Simulation summary

rhombohedral Mo$_{6}$Ta (space group R$\bar{3}$m) by PBEsol → lowest optical phonon at the zone centre (negative if imaginary) 156.5 cm⁻¹, resistivity from phonons at 300 K (in the basal plane) 6.235 μΩ cm, resistivity from phonons at 300 K (along c) 5.615 μΩ cm, electron-phonon coupling constant λ 0.308, electrons' mean free path at 300 K 14.71 nm
trigonal CNSi$_{2}$Zr$_{4}$ (space group P$\bar{3}$m1), lattice parameters set to Ti$_{4}$Si$_{2}$CN values by HISS → lowest optical phonon at the zone centre (negative if imaginary) 127.0 cm⁻¹